Simulation summary

Co4Y3 (space group Cmcm); GGA-PBE; density ρ 6.47 g/cm3; energy relative to competing phases 1 meV/atom; cohesive energy (E_coh) 4.86 eV per atom; N(EF) 0.83 per eV per atom